Simulation summary

| crystal | symmetry | case | functional | remark | result |
|---|---|---|---|---|---|
| entrance-channel complex of the gas-phase TiH2F2 + H2 → TiH3F + HF protolysis | - | singlet spin state | ωB97X-D3(BJ) | - | r(Ti–F) of the scissile bond 1.75 Å; Mayer bond order of the Ti–F bond broken in the reaction 0.97; length of the H-H bond cleaved in the reaction 0.76 Å; Mayer bond order of the H-H bond cleaved in the reaction 0.94; Ti–H distance (bond formed in the reaction) 2.82 Å; Mayer bond order (MBO) of the Ti–H bond created during the reaction 0.06 |
| As in place of one Ti atom 1.1 Å below the Si/Ti-terminated Ti5Si3(0001) surface | - | As relaxes off the site | rev-vdW-DF2 | - | As height above the topmost atoms of the clean surface 0.92 Å; shift of As from its lattice site 2.05 Å; nearest-neighbor As–Si distance 2.50 Å; net charge on arsenic (Bader partitioning) -0.60 e; maximum host-atom displacement 0.18 Å |
| elementary step RhCl(CO)* → RhCl* + CO* on Rh(211) at an O precoverage of 15.0 nm⁻² | - | slab area 1.07 × 10⁻¹⁴ cm² per cell | rev-vdW-DF2 | this method missed its lab check on clean surfaces' barriers; the surface itself rearranges; the layer rearranges into a higher form than its reference, and a lower one may exist; an adsorbed state may be short-lived; the search may have missed a lower arrangement of the layer | Ea,rev (from separately adsorbed products) 1.76 eV |
| single Co adatom on bare Si0.5Ge0.5(100), with buckled dimers (p(2×2)) | - | with any surface reaction taken into account | HSE06+D3(BJ)//r²SCAN+rVV10 | the same calculation in r2SCAN+rVV10 missed its lab check; an atom lies within the surface; it reacts with the surface, and a lower structure may well be missing | single-atom adsorption strength relative to the gas-phase atom (higher = more strongly bound) 2.31 eV |
| LaF3 (0001) surface | - | ligand transfer F* + HI → I* + HF, which hands I to a top La atom (originally bonded to 9 F), periodic surface cell, 1.33 nm² in area | HSE06-D3(BJ)//r²SCAN+rVV10 | r2SCAN+rVV10 missed its lab check on barriers; a higher saddle may lie on the way; a lower path may exist; a more strongly bound state lies off this path; other bonds change too; the saddle may be that of another motion | highest overall barrier between any state and a later state, with the desorption step counted 0.46 eV |
| reaction Al(CH3)* → Al* + CH3* on Al/Rh-terminated RhAl(110) precovered with 5.9 Al(CH3) per nm² | - | slab area 1.01 × 10⁻¹⁴ cm² per cell | RPBE//rev-vdW-DF2 | this method puts whole depositions too far uphill; the layer rearranges into a higher form than its reference, and a lower one may exist | reaction energy relative to isolated adsorbed species, without coadsorbate interactions 1.90 eV |
| reaction C2* → 2 C* on Mo/Si-terminated tetragonal MoSi2(110) | - | - | harmonic transition-state theory on optB88-vdW//rev-vdW-DF2 | the same calculation in rev-vdW-DF2 missed its lab check on barriers; a much lower path may exist | log10(kf/s⁻¹) at 200 °C -9.3; log10(kf/s⁻¹) at 300 °C -5.3; log10(kf/s⁻¹) at 400 °C -2.5; log10(k_rev/s⁻¹) at 300 °C, per site at unit coverages -9.1 |
| hydroxylated m-ZrO2(001) (7.5 bridging OH nm⁻²) after exchange of 7.5 OH nm⁻² for Cl | - | reaction OH(surface) + 1/2 Cl2(g) → Cl(surface) + 1/2 O2(g) + 1/2 H2(g), periodic surface cell, 1.07 nm² in area | r²SCAN+rVV10 | not checked against measurements | mean reaction energy between zero coverage and this coverage 1.58 eV |
| wurtzite GaN | P63mc | La on Ga's site, charge +1, 1 unpaired electron | PBEsol (partly with r²SCAN force constants) + T-matrix | not checked against measurements; the defect's scattering is probably a little low; a charged defect's resonance can depend on the cell's size; leaves out scattering by the defect's spin or reorientation; rough, as its electronic state depends on the k-points; sensitive to a small gap between the defect's levels | first (lowest) phonon-scattering resonance frequency, from phase shifts, whether sharp or broad 1.7 THz |
| interstitial H in amorphous Ga2O3 | - | 180-atom sample no. 5 | HSE06 (relaxed in HSE06) + transition-state theory with r²SCAN prefactors | a learned potential made the glass; the activation energy is too high, to judge by measurements | log10 of the defect diffusion coefficient in cm²/s for charge state +1 at 100 °C -19.0; log10 of the defect diffusion coefficient in cm²/s for charge state +1 at 200 °C -15.3; log10 of the defect diffusion coefficient in cm²/s for charge state +1 at 300 °C -12.9; log10 of the defect diffusion coefficient in cm²/s for charge state +1 at 400 °C -11.2 |
| bare α-Al2O3(0001) | - | surface Al atom (bonded to 3 O, and to O of the adsorbate; 0.3 Å above the adsorbate-free surface's top heavy atom) beside intact adsorbed COS, coverage 0.73 per nm² | r²SCAN ΔSCF on r²SCAN+rVV10 geometries | its lab check passed, but had no case like this | XPS chemical shift of Al 2p3/2 from the substrate component 0.22 eV; initial-state contribution to the Al 2p3/2 core-level shift relative to the substrate peak -0.20 eV; final-state term of ΔEB(Al 2p3/2) relative to the substrate peak 0.42 eV |
| ordered Hf0.5Zr0.5O2 | Pc | substitutional Sc impurity at the Hf site paired with a substitutional Sr impurity at the Hf site, atomically ordered alloy, global-minimum geometry for each charge state q | DD-r²SCAN | the pair may not be bound; not checked against measurements | minimum eigenvalue of the elastic dipole tensor P(q = -3), electron chemical potential at the VBM (positive for a defect that expands the host) 14.9 eV; middle eigenvalue of the elastic dipole tensor, charge state -3, EF at the valence band maximum (positive for lattice expansion) 25.4 eV; maximum principal elastic dipole, charge -3, EF − E_VBM = 0 (positive for expansion) 31.8 eV |
| β-Si3N4(0001) with 6.0 NH2 and 6.0 NH per nm² | - | reaction N-H* + Ta(NtBu)(NEt2)3 → N-Ta(NHtBu)(NEt2)3* (addition across a double bond), 1.50 nm² cell | HSE06-D3(BJ)//r²SCAN+rVV10 | - | calculated pre-reaction bandgap of the thin slab with surface states included 4.14 eV; top of the slab's occupied states referenced to vacuum before the step -4.86 eV; vacuum-referenced LUMO level of the slab prior to the reaction -0.73 eV; calculated transition-state bandgap of the thin slab with surface states included 3.27 eV; calculated gap between the highest occupied and lowest unoccupied levels of the thin slab bearing the adsorbed products (surface states included) 3.93 eV |
| aqueous cleavage of the Si-C bond of Si(OH)3-CH2F (a cluster model of a low-k film, as made or after a plasma) by water | - | 3 additional explicit water molecules, pure water, associative mechanism | r²SCAN-D4/SMD//B3LYP-D4 | this method missed its lab check | effective activation Gibbs energy at 25 °C (maximum rise above the lowest preceding minimum, reactants included) 164.0 kJ mol⁻¹; per-bond log10 TST rate (rate in s⁻¹) in water alone at T = 25 °C -15.9 |
| α-cristobalite SiO2(101) with a single-silanol density of 4.9 nm⁻² | - | band of the Si-O stretch of OH bonded to Hf and Si (one mode per cell) at the reacting site after the step O-SiMe3* + HfCl4 → O-HfCl3* + SiMe3Cl (earlier: SiMe3(NMe2) binds at O-H and loses NMe2 as HNMe2), computational cell 1.6 nm² in area | r²SCAN+rVV10 | such values missed their lab check in r2SCAN+rVV10; the product may have lower forms; less sure, as it couples to atoms that were held | harmonic normal-mode frequency 829 cm-1; harmonic freq. (deuterated, H → D) 810 cm-1 |
| initially bare rutile GeO2(110), after replacing 8.4 O per nm² by S | - | 1.07 nm² cell | HSE06//r²SCAN+rVV10 | a rebuilt layer, which a real surface needn't reach; sensitive to the slab's thickness | shift of the vacuum level from the unmodified surface, relative to the potential deep in the slab 0.09 eV |
| the reaction MoBr4* → MoBr3* + Br* on Mo(110) precovered with 10.7 CO per nm² | - | 1.12 nm² cell | rev-vdW-DF2 | this method missed its lab check on clean surfaces' barriers; the clean surface's value is doubtful; it binds differently on the clean surface | transition-state energy relative to that on the clean surface, both referenced to the gas phase 4.84 eV |
| substitutional magnesium (Mg_Hf) near the interface in an amorphous HfO2-on-SiO2 stack, both layers amorphous | - | 0.2 Å from interface 2 in a-SiO2, coordinated by 7 O | HISS | one site in one model; includes a wider rearrangement of the stack; involves a charge at which the stack's own anions bond to each other; not converged with the cell's size; the same calculation in HSE06 missed its lab check | thermodynamic transition level ε(0/-2) relative to the valence band maximum of amorphous HfO2 1.95 eV |
| amorphous 4:1:1 indium-gallium-zinc oxide | - | O atom (bonded to 3 In and 1 Ga at 1.87 to 2.45 Å), pristine, quenched model 7 | LAK on r²SCAN geometries | such values missed their lab check; a learned potential made the glass | ¹⁷O NMR quadrupolar coupling parameter C_Q 3.02 MHz |
| an extra Zr atom in hydrogenated amorphous silicon nitride (SiN:H) with 20% H | - | charge +1, Fermi level at mid-gap, mean over cells' lowest sites | DD-PBE0 on r²SCAN geometries | not checked against measurements; the glass is a bond-switching model; the guest binds to a flaw of the glass in some cells | solution energy relative to a free Zr atom -5.73 eV |
| trimolybdenum silicide | Pm-3n | migration of the Re interstitial | RPBE on r²SCAN geometries | not checked against measurements | migration barrier in all three dimensions 1.56 eV; solution energy at the highest saddle point, relative to bulk Re 8.28 eV; energy cost of the true interstitial over the most stable form, where it replaces a host atom on its site 0.47 eV; activation energy for migration as a true interstitial, with no stop on a host atom's site 1.09 eV |
| amorphous Ga-Zn-O with Ga:Zn = 5:1 | - | O atom (bonded to 2 Ga and 1 Zn; 2.56 Å from the defect) at interstitial H (charge -1; as H on metal; nearest metals Ga at 1.5 Å, Ga at 2.5 Å, Ga at 2.8 Å, Ga at 2.9 Å and Ga at 2.9 Å) | LAK on r²SCAN geometries | such values missed their lab check; a learned potential made the glass; usually not the lowest form at this charge; includes a lasting rearrangement of the glass; the sign means little, as η is near 1 | ¹⁷O NMR quadrupolar coupling parameter C_Q -4.67 MHz |
| niobium mononitride | Fm-3m | uniaxial tension along [100] superimposed on a constant hydrostatic tensile stress of 2 GPa, other stress components relaxed, stress and strain relative to the hydrostatic state | RPBE | in r2SCAN the structure is unstable, or nearly so, even before it's strained | true axial stress σt under 1% tensile strain 5.20 GPa; true axial stress σt under 2.5% tensile strain 11.4 GPa; true axial stress σt under 5% tensile strain 18.3 GPa; true axial stress σt under 7.5% tensile strain 21.9 GPa; true axial stress σt under 10% tensile strain 23.7 GPa; true axial stress σt under 12.5% tensile strain 23.9 GPa |
| gaseous YCl2(NHtBu) | - | name: (tert-butylamido)dichloroyttrium | ωB97X-D3(BJ) | - | Hirshfeld charge on Y 0.82 e; lowest Cl Hirshfeld atomic charge -0.33 e; highest Hirshfeld charge on any Cl atom -0.32 e; Hirshfeld population charge on the tert-butylamido ligand -0.17 e |